Simulation summary

At the RPBE + defect scattering theory level, NbSi$_2$ [#180] (remark: not checked against measurements; this defect holds the excess only above a site fraction of about 7e-04 at 400 °C) shows a dilute-limit defect resistivity per 1 at.% Si excess, compensated by off-center Si substituting for Nb of 58.6 uOhm cm. At the rev-vdW-DF2//r2SCAN+rVV10 level, initially bare Al(110), after adsorbing 2.2 N per nm² (0.90 nm² cell) (remark: a rebuilt layer, which a real surface needn't reach; r2SCAN+rVV10 missed its lab check on level shifts) shows a work function of 4.24 eV and a change in work function from the unmodified surface of -0.02 eV. At the r2SCAN+rVV10 level, a single Ir adatom at a B step (with a triangular microfacet), with Al in every second site of its edge, of Ir(111) (remark: this method missed its lab check on barriers; the adatom is metastable, as it's lower once it enters or rearranges the surface; the added element's arrangement is assumed) shows an E$_d$ on the upper terrace (hop mechanism) of 0.308 eV, an activation energy for adatom hopping along the foot of the step of 0.868 eV, an excess energy of the hop-down transition state over the terrace-hop transition state of 0.103 eV and an Ehrlich-Schwoebel (ES) barrier, exchange mechanism, as descent saddle minus terrace saddle of -0.647 eV. At the PBE0-D3(BJ)//ωB97X-D3(BJ) level, the gas-phase dissociative ionization e⁻ + BiF2 → BiF + F⁺ + 2 e⁻ (remark: not checked against measurements) shows a thermochemical threshold at 0 K of 21.14 eV.